First-principles data

According to DFT-r2SCAN, orthorhombic Sn3InBa4 in Pmm2, No. 25 has an interband ε2 (0.5 eV) of 6.8, an interband ε2 (0.75 eV) of 12, an interband ε2 (1 eV) of 7.4, an interband ε2 (1.25 eV) of 7.9, an interband ε2 (1.5 eV) of 9.9 and an interband ε2 (2 eV) of 15. At the DFT-HSE06 level, orthorhombic Mn2NiO4 in Imma, No. 74 shows a sizes of the largest moments within atomic spheres (Mn) of 3.94 μB and a sizes of the largest moments within atomic spheres (Ni) of 1.67 μB. According to DFT-r2SCAN, orthorhombic Zn6Rh5Ni in Immm, No. 71 has a nearest neighbours (Ni–Zn) of 2.54 Å and a nearest neighbours (Rh–Zn) of 2.54 Å. According to DFT-r2SCAN, tetragonal InAgLa2 in P4/mmm, No. 123 has a plasma frequency of 3.56 eV, a rms Fermi velocity of 4.09 ×10⁵ m/s, a resistivity times mean free path of 18.9 ×10⁻¹⁶ Ω m², a lowest plasma frequency of 3.46 eV, a highest plasma frequency of 3.60 eV and a resistivity times mean free path along best axis of 17.6 ×10⁻¹⁶ Ω m². At the DFT-HSE06 level, orthorhombic Al2Ba3Sb4 in Pnma, No. 62 shows a computed least direct gap of 1.21 eV, a computed band gap with spin-orbit coupling of 0.86 eV and a computed least direct gap with spin-orbit coupling of 1.01 eV. According to DFT-r2SCAN, orthorhombic AlPd5Mg2 in Pbam, No. 55 has a formation energy of -0.76 eV per atom. At the r2SCAN+rVV10 level, monoclinic TbCeRb2Se4 in P2/m, No. 10 shows a distance to the next valence band of its spin of 1.48 eV and a distance to the valence top of the other spin of 1.49 eV. According to r2SCAN+U shifted to the HSE06 gap, trigonal RhNiF6 in P312, No. 149 has a refractive index at long wavelengths of 1.86, an electronic permittivity of 3.46, a refractive index at 589 nm of 2.10, a birefringence at long wavelengths of 0.049, a birefringence at 589 nm of 0.123 and an onset of direct absorption at 1 per μm of 2.07 eV. According to DFT-r2SCAN, rhombohedral CuPt3Sr2 in R-3m, No. 166 has a states at Fermi level with spin-orbit coupling of 0.53 per eV per atom. According to r2SCAN+rVV10, rhombohedral Zn4K3CsCl12 in R32, No. 155 has an electrons per atom (filled shells, Cs 5p) of 6.0, a band centre from the valence band top (filled shells, Cs 5p) of -5.72 eV, an electrons per atom (filled shells, K 3p) of 6.0, a band centre from the valence band top (filled shells, K 3p) of -10.70 eV, an electrons per atom (filled shells, Zn 3d) of 10 and a band centre from the valence band top (filled shells, Zn 3d) of -4.71 eV. At the DFT-r2SCAN level, tetragonal Ga6CoY in P4/mmm, No. 123 shows a unscreened plasma energy of free electrons of 5.01 eV, a least unscreened plasma energy over polarisations of 4.45 eV, a lowest plasmon of 14.66 eV, a sunlight absorbed by an opaque piece of 39 %, a daylight through a 10 nm film of 17 % and a width of hyperbolic range of 0.00 eV. According to DFT-r2SCAN, tetragonal ordered In0.2Ga0.8 in I4/mmm, No. 139 has a plasma frequency of 6.99 eV, a rms Fermi velocity of 10.3 ×10⁵ m/s, a resistivity times mean free path of 11.2 ×10⁻¹⁶ Ω m², a lowest plasma frequency of 5.26 eV, a highest plasma frequency of 7.71 eV and a resistivity times mean free path along best axis of 9.54 ×10⁻¹⁶ Ω m². According to DFT-r2SCAN, BaGa2Al2 in I4/mmm has a field gradient Vzz (Ba) of 2.25 ×10²¹ V/m², a field gradient's asymmetry (Ba) of 0.00, a quadrupole coupling size (Ba) of 12.8 MHz, a highest NQR line (Ba) of 6.41 MHz, a field gradient Vzz (Ga) of -6.92 ×10²¹ V/m² and a field gradient's asymmetry (Ga) of 0.00. At the DFT-r2SCAN level, orthorhombic FeMn5Nb6 in Immm, No. 71 shows a largest spin moment within a sphere of 1.79 μB. According to r2SCAN+rVV10, C22H12MnO8 in P-1 has an elastic constant (C11) of 35.1 GPa, an elastic constant (C12) of 29.2 GPa, an elastic constant (C13) of 38.6 GPa, an elastic constant (C22) of 80.7 GPa, an elastic constant (C23) of 54.5 GPa and an elastic constant (C33) of 110 GPa. According to r2SCAN+rVV10, triclinic C8H11Cl2N3O4 in P-1, No. 2 has an electrons per atom (filled shells, C 2p) of 2.4, a band centre from the valence band top (filled shells, C 2p) of -5.74 eV, an electrons per atom (filled shells, H 1s) of 0.6, a band centre from the valence band top (filled shells, H 1s) of -6.02 eV, an electrons per atom (filled shells, O 2p) of 4.4 and a band centre from the valence band top (filled shells, O 2p) of -3.66 eV. At the r2SCAN+U+rVV10 shifted to the HSE06 gap level, monoclinic SnMnRbBr5 in C2/c, No. 15 shows an onset of direct absorption at 1 per μm of 3.41 eV, a computed onset above band gap of 0.19 eV, an onset of direct absorption at 10 per μm of 3.63 eV, a direct absorption at 589 nm of 0.00 per μm and an efficiency of an ideal solar cell 0.5 μm thick by direct absorption of 1.5 %. At the DFT-r2SCAN level, tetragonal CoTaTi2 in P4/mmm, No. 123 shows a formation energy of -0.17 eV per atom. According to DFT-r2SCAN, rhombohedral Zn9Ti2Zr in R-3m, No. 166 has a states at the Fermi level of 0.39 per eV per atom. At the DFT-r2SCAN level, hexagonal CdPdLa in P-62m, No. 189 shows a reflectance (450 nm) of 41 %, a reflectance (550 nm) of 55 %, a reflectance (633 nm) of 62 % and a reflectance (650 nm) of 62 %. According to r2SCAN+rVV10, monoclinic C14H8Cu2N14 in P21/c, No. 14 has a mean spins with what they induce (Cu) of 1 μB. At the DFT-r2SCAN level, rhombohedral Mo9Tl2S11 in R-3, No. 148 shows a band centre from the Fermi level (filled shells, S 3p) of -3.72 eV. At the DFT-r2SCAN level, monoclinic Ir2RhNi2 in C2/m, No. 12 shows an electrons per atom (filled shells, Ni 3d) of 8.8, a band centre from the Fermi level (filled shells, Ni 3d) of -1.96 eV, an electrons per atom (filled shells, Rh 4d) of 8.2, a band centre from the Fermi level (filled shells, Rh 4d) of -3.33 eV, an electrons per atom (filled shells, Ir 5d) of 7.9 and a band centre from the Fermi level (filled shells, Ir 5d) of -3.83 eV. According to r2SCAN+rVV10, trigonal AcCaNaBr6 in P-31c, No. 163 has an energy above hull of 79 meV/atom, a cohesive energy of 3.94 eV/atom, a density of 4.11 g/cm³ and a formation energy with spin-orbit coupling of -2.147 eV/atom. According to DFT-r2SCAN, tetragonal AlAuFe2 in I4/mmm, No. 139 has a nearest neighbours (Au–Al) of 2.59 Å and a nearest neighbours (Fe–Fe) of 2.59 Å. According to DFT-r2SCAN, monoclinic Au2Ag7Pt2 in C2/m, No. 12 has a plasma frequency of 5.16 eV, a rms Fermi velocity of 7.93 ×10⁵ m/s, a resistivity times mean free path of 15.3 ×10⁻¹⁶ Ω m², a lowest plasma frequency of 4.77 eV, a highest plasma frequency of 5.56 eV and a resistivity times mean free path along best axis of 13.2 ×10⁻¹⁶ Ω m². According to DFT-r2SCAN, tetragonal Ni4MnCa2As3 in P-4m2, No. 115 has a resistivity times mean free path along worst axis of 23.5 ×10⁻¹⁶ Ω m². At the DFT-r2SCAN level, Zr5NbC6 in C2/m shows a plasma frequency of 4.34 eV, a rms Fermi velocity of 7.14 ×10⁵ m/s, a resistivity times mean free path of 18.9 ×10⁻¹⁶ Ω m², a lowest plasma frequency of 4.24 eV, a highest plasma frequency of 4.47 eV and a resistivity times mean free path along best axis of 18.0 ×10⁻¹⁶ Ω m². At the DFT-r2SCAN level, tetragonal AlRh4Hf3 in P4/mmm, No. 123 shows a volume of 16.4 Å³ per atom. At the DFT-r2SCAN level, trigonal Zn2NaK3F9 in P-3m1, No. 164 shows a site moments (Zn) of 0.17 μB. According to r2SCAN+rVV10, C9H14N4O in P-1 has an electron effective mass of 8.90 electron masses. According to DFT-r2SCAN, CrMnRuSb in F-43m has a sizes of spin moments (with spin-orbit coupling, Cr) of 2.88 μB, a sizes of spin moments (with spin-orbit coupling, Mn) of 3.89 μB, a sizes of spin moments (with spin-orbit coupling, Ru) of 0.56 μB and a net spin moment (with spin-orbit coupling) of 1.64 μB per formula unit.